[transition-state theory on rev-vdW-DF2//r²SCAN+rVV10 (no better than guessing on published processes)] bare W(110) against amorphous Si3N4 having 4.3 NH2 and 4.3 NH sites per nm², initial uptake of dimethylbis(methylcyclopentadienyl)hafnium with no inhibitor, precursor at 10 Pa (remark: this method missed its lab check on sticking probabilities; first steps on ideal surfaces, not a film's selectivity; one patch of a glass that a learned potential made; the slab has a lower form; this approach missed its lab check on selectivity; uptake on W(110) may be too high): log10 of the uptake rate on W(110) over that on Si3N4 (150 °C) = 10.5, log10 of the uptake rate on W(110) over that on Si3N4 (250 °C) = 9.8, log10 of the uptake rate on W(110) over that on Si3N4 (350 °C) = 9.4